Simulation summary

| compound | case | method | remark | result |
|---|---|---|---|---|
| N-terminated (10-11) surface of epsilon-phase TaN containing one S-on-Ta point defect at a depth of 3.7 Å | - | RPBE on rescaled rev-vdW-DF2 geometries | the same calculation in rev-vdW-DF2 missed its lab check on pure metals; metastable, as a structure with a displaced host atom lies over 1 eV lower | substitution energy ΔE_sub (S reservoir: H2S gas minus H2, Ta reservoir: solid Ta) 7.29 eV |
| one S atom replacing one Sc atom 4.8 Å under the Sc-terminated (010) face of ScSi | axes c < a < b, S relaxes off the site | RPBE on rescaled rev-vdW-DF2 geometries | the same calculation in rev-vdW-DF2 missed its lab check on pure metals | substitution energy ΔE_sub (S reservoir: H2S gas minus H2, Sc reservoir: solid Sc) 2.66 eV |